First-principles data

Task: estimate the MEAM (force field) result for Fe3Co intermetallic [Cmmm, no. 65] (+1.5% [001] uniaxial strain).
Answer: elastic strain energy 1.807 meV atom⁻¹ and uniaxial stress (tension positive) 3.339 GPa